Simulation summary

Lu2SbBi (R-3m, rhombohedral) / LDA / density of states within about 0.4 eV of the Fermi level 0.172 states/eV per atom
MnCoN2 (P-4m2, tetragonal), periodic 4/4 multilayer / PBEsol / density of states within about 0.4 eV of the Fermi level 0.770 states/eV per atom
Ti2Pd2SiGe (P21/m, monoclinic), periodic 2/2 multilayer / optB88-vdW (remark: doubtful: the average over energy may be far from the value at the Fermi level itself, and can even change the other way) / density of states within about 0.4 eV of the Fermi level 0.481 states/eV per atom
Co2ZrSiGe (Cmmm, orthorhombic), periodic 1/1 multilayer / rSCAN / density of states within about 0.4 eV of the Fermi level 0.575 states/eV per atom
CoRuNiAl (P4/nmm, tetragonal), periodic 1/1 multilayer / r²SCAN / density of states within about 0.4 eV of the Fermi level 0.855 states/eV per atom / spin polarisation near the Fermi level -15.76 % / largest spin moment on one atom 1.430 μB
ScCu2Ag2Sn (Imm2, orthorhombic), periodic 1/1 multilayer / PBEsol / density of states within about 0.4 eV of the Fermi level 0.552 states/eV per atom
Zr2Ti2Ag (Cmme), 2 + 2 superlattice / PBEsol (remark: doubtful: this method may have relaxed the cell to another structure than the given one) / density of states within about 0.4 eV of the Fermi level 1.106 states/eV per atom
AgAu (P4/nmm, tetragonal), periodic 2/2 multilayer / LDA / density of states within about 0.4 eV of the Fermi level 0.266 states/eV per atom
BaScN3 (Pm-3m, cubic) / r²SCAN / density of states within about 0.4 eV of the Fermi level 1.063 states/eV per atom
AlB2-type YB2 (P6/mmm) / PBEsol / density of states within about 0.4 eV of the Fermi level 0.350 states/eV per atom / shear modulus (Hill average) 160.2 GPa / Young's modulus (Hill average) 367.4 GPa / elastic constant C11 382.1 GPa / elastic constant C12 47.53 GPa / elastic constant C13 87.68 GPa
PdRu (P-3m1, trigonal), periodic 4/4 multilayer / PBEsol / density of states within about 0.4 eV of the Fermi level 1.221 states/eV per atom
SrNiRuSiGe (Imm2), 3 + 3 superlattice / r²SCAN / density of states within about 0.4 eV of the Fermi level 0.402 states/eV per atom
Ir3Rh3Sn2 (R-3m, rhombohedral), periodic 1/1 multilayer / LDA (VWN) / density of states within about 0.4 eV of the Fermi level 1.085 states/eV per atom
tetragonal calcium disilicide / HSE06 / density of states within about 0.4 eV of the Fermi level 0.231 states/eV per atom
Sc2Pt2Pd2ZnCd (P-4m2, tetragonal), periodic 2/2 multilayer / PBEsol / density of states within about 0.4 eV of the Fermi level 0.406 states/eV per atom
Sc6In2CN (P4/mmm, tetragonal), periodic 2/2 multilayer / r²SCAN / density of states within about 0.4 eV of the Fermi level 0.352 states/eV per atom